Formula	System	Method	Principal component of A(¹⁴N) with the smallest absolute value [MHz]	Principal component of A(¹⁴N) with the second-largest magnitude [MHz]	Largest-magnitude principal value of the ¹⁴N hyperfine tensor [MHz]	Core contribution to A_iso(¹⁴N) [MHz]
Al1 N1	Y–vacancy defect pair (Y_Al–V_N), charge 0, spin 1/2, about Cs symmetry, nucleus: N with 4 Al at 1.92 to 1.93 Å and 1 Y at 2.85 Å, 2.85 Å from the atom with the most spin	HSE	19.6	20.0	26.7	-1.74
Ga1 N1	Pt dopant on a Ga site (Pt_Ga), charge -1, spin 1, about C3v symmetry, nucleus: N with 3 Ga at 1.90 to 1.91 Å and 1 Pt at 2.18 Å, 2.18 Å from the atom with the most spin, mean of 3 alike	HSE	11.5	12.6	24.5	-4.49
hexagonal BN	C–Si defect pair (C_N–Si_B), at the measured lattice, charge +1, spin 1/2, about Cs symmetry, nucleus: N with 3 B at 1.44 to 1.46 Å, 2.57 Å from the atom with the most spin, mean of 2 alike	HSE	-0.08	-0.60	3.24	-1.23